α-cristobalite SiO2(101) with 4.9 single silanols per nm², gain peak (mostly the O-H stretch of OH bonded to Hf; the lower in wavenumber of 2 such) in the infrared difference spectrum (after less before, reacting groups only, field normal to the surface, 20 cm-1 line width) of the step O-HfCl2(OH)* + H2O → O-HfCl(OH)2* + HCl (earlier: HfCl4 binds at O-H and loses Cl as HCl, then H2O replaces the grafted group's Cl with OH, releasing HCl), 1.6 nm² cell by r2SCAN+rVV10 (remark: such values missed their lab check in r2SCAN+rVV10; the product may have lower forms) -> harmonic vibrational frequency 3817 cm^-1